With HSE06 ΔSCF on r2SCAN+rVV10 geometries, we obtain for an F atom (bonded to Ti of the surface; F-surface Ti 1.81 Å) of reacted NF3 (split into NO (with O from the slab, with no bond to the surface) and 3 × F (on Ti)) on bare anatase TiO2(101) (coverage 0.86 per nm²) (remark: not checked against measurements; other products may be lower) a core-level F 1s binding-energy shift (relative to F bonded to N in gaseous NF3) of -5.32 eV. Calculations on an F atom (in a molecule with no bond to the surface; bonded to Cl) of intact adsorbed ClF3 on amorphous InGaZnO$_{4}$ surface at a coverage of 6.9 OH per nm² (coverage 0.86 per nm²) with HSE06 ΔSCF on r2SCAN+rVV10 geometries (remark: not checked against measurements; one small patch, and a learned potential made the glass; the surface is metastable, as it has a lower form; at best metastable, as a reacted form is lower; less sure, as electrons probably drifted into a level that the hole pulls down) yield a core-level F 1s binding-energy shift (relative to F bonded to Cl in gaseous ClF3, 1.71 Å from its heavy neighbour) of -2.39 eV. Calculations on an F atom (bonded to Zn of the surface; accepting 2 H bonds from O) of reacted NF3 (split into NO (with O from the slab, on O) and 3 × F (on Zn)) on hydroxyl-terminated wurtzite ZnO(0001) with bridging OH at a surface density of 5.6 nm⁻² (coverage 0.92 per nm²) with r2SCAN ΔSCF on r2SCAN+rVV10 geometries (remark: not checked against measurements; the slab has an unscreened polarization field; other products may be lower) yield a core-level F 1s binding-energy shift (relative to F bonded to N in gaseous NF3) of -7.15 eV, an initial-state part of the F 1s shift (relative to F bonded to N in gaseous NF3) of -5.32 eV and a final-state (screening) part of the F 1s shift (relative to F bonded to N in gaseous NF3) of -1.83 eV. Calculations on a Cd dopant on a Ga site next to a F dopant on a N site in wurtzite gallium nitride (charge -1, atom: F with 2 Ga at 1.88 to 2.03 Å and 1 Cd at 2.24 Å, part of the defect) with r2SCAN ΔSCF (remark: such values missed their lab check, which had only other elements) yield a core-level F 1s binding-energy shift (relative to F on N's site at charge +2) of -2.54 eV, an initial-state part of the F 1s shift (relative to F on N's site at charge +2) of -2.74 eV and a final-state (screening) part of the F 1s shift (relative to F on N's site at charge +2) of 0.20 eV. With PBEsol ΔSCF on r2SCAN+rVV10 geometries, we obtain for an F atom (bonded to 2 Cu of the surface; one of 2 alike) of reacted NF3 (split into FN (on Cu) and 2 × F (on Cu)) on bare (100)-oriented copper surface (coverage 0.99 per nm²) (remark: not checked against measurements; other products may be lower) a core-level F 1s binding-energy shift (relative to F bonded to N in gaseous NF3, after adding the adsorbate-free surface's work function) of -7.19 eV. Calculations on an As dopant on a Si site next to a F dopant on a C site in 4H-silicon carbide (4H polytype, charge 0, on the Si site with 4 C at 1.89 to 1.90 Å and the C site with 4 Si at 1.89 Å, atom: F with 2 Si at 1.63 to 1.91 Å, part of the defect) with PBEsol ΔSCF on r2SCAN geometries (remark: such values missed their lab check, which had only other elements) yield a core-level F 1s binding-energy shift (relative to F on C's site at charge +1) of -1.03 eV. Calculations on an F atom (bonded to C, and to Al of the surface) of intact adsorbed CH3F on bare α-Al2O3(0001) (coverage 0.73 per nm²) with r2SCAN ΔSCF on r2SCAN+rVV10 geometries (remark: not checked against measurements; less sure, as electrons probably drifted into a level that the hole pulls down) yield a core-level F 1s binding-energy shift (relative to F bonded to C in gaseous CH3F) of 1.15 eV and a final-state (screening) part of the F 1s shift (relative to F bonded to C in gaseous CH3F) of -1.54 eV. Calculations on an F atom (bonded to 2 Zr of the surface) of reacted ClF3 (split into ClF (on O and Zr) and 2 × F (on Zr)) on clean monoclinic ZrO$_{2}$(-111) surface (coverage 0.75 per nm²) with r2SCAN ΔSCF on r2SCAN+rVV10 geometries (remark: not checked against measurements; other products may be lower) yield a core-level F 1s binding-energy shift (relative to F bonded to Cl in gaseous ClF3, a mean over 3 such atoms) of -3.54 eV, an initial-state part of the F 1s shift (relative to F bonded to Cl in gaseous ClF3, a mean over 3 such atoms) of -2.20 eV and a final-state (screening) part of the F 1s shift (relative to F bonded to Cl in gaseous ClF3, a mean over 3 such atoms) of -1.34 eV. With RPBE ΔSCF on r2SCAN+rVV10 geometries, we obtain for an F atom (bonded to Ta, and to Al of the surface; one of 2 alike) of intact adsorbed TaF5 on clean (110)-oriented NiAl surface (coverage 1.08 per nm²) (remark: not checked against measurements) a core-level F 1s binding-energy shift (relative to F bonded to Ta in gaseous TaF5, a mean over 5 such atoms, after adding the adsorbate-free surface's work function) of -3.30 eV. With PBEsol ΔSCF on r2SCAN+rVV10 geometries, we obtain for an F atom (in F3W; bonded to W, and to W of the surface; one of 2 alike) of the adsorbed product of the step WF4* → WF3* + F* (earlier: WF6 dissociates at its bond to F, then the fragment gives F to the face) on bare (110)-oriented tungsten surface (coverage 0.88 per nm²) (remark: not checked against measurements; the product may have lower forms) a core-level F 1s binding-energy shift (relative to F bonded to W in gaseous WF6, after adding the adsorbate-free surface's work function) of -3.67 eV. With PBEsol ΔSCF on r2SCAN+rVV10 geometries, we obtain for an F atom (bonded to 3 Ru of the surface) of reacted SF4 (split into F3S (on Ru) and F (on Ru)) on Ru(0001), with a quarter layer of O in hcp hollows (2×2) (coverage 0.99 per nm²) (remark: not checked against measurements; other products may be lower) a core-level F 1s binding-energy shift (relative to F bonded to S in gaseous SF4, a mean over 4 such atoms, after adding the adsorbate-free surface's work function) of -5.41 eV. With RPBE ΔSCF on r2SCAN+rVV10 geometries, we obtain for an F atom (in FN; bonded to N) of reacted NF3 (split into FN (on Pt) and 2 × F (on Pt)) on bare (111)-oriented platinum surface (coverage 0.94 per nm²) (remark: not checked against measurements; other products may be lower) a core-level F 1s binding-energy shift (relative to F bonded to N in gaseous NF3, after adding the adsorbate-free surface's work function) of -4.20 eV.